Calculated properties

According to DFT (PBEsol), H interstitial in an amorphous HfO2 stack sandwiched between TiN(001) electrodes, with 5.2 more O atoms per nm² (electrode side of interface 1, 3.2 Å from the interface, 8.6×10¹³ /cm²) (remark: one site in one model; only its sign was checked against measurements) has a shift of the electron barrier (positive if the effective work function rises) of 0.00 eV.